DFT results

Ni2GeSi (Pmn21), +3% biaxial strain in the (001) plane by GGA-PBE → volume 13 Å³/atom
ferroelectric TaLiO₃ (R3c), uniaxially strained by +1% along [112̄0] by GGA-PBE → calculated smallest direct gap 3.809 eV; vs observed: unstrained TaLiO3 (R3c): smallest direct gap = 4.9 eV (298 K)
Ba2SrTi3O9 (Cm), +0.5% biaxial strain in the (001) plane by PBE+U (remark: doubtful) → volume 13 Å³/atom
GaIn₂YO₆ (R3) by GGA-PBE → lattice constant a 5.498 Å, lattice constant c 14.55 Å, density 6.331 g/cm³, mean distance to the nearest neighbour 2.084 Å, shortest distance from Ga to its first shell of neighbours 1.980 Å, longest distance from Ga to its first shell of neighbours 2.131 Å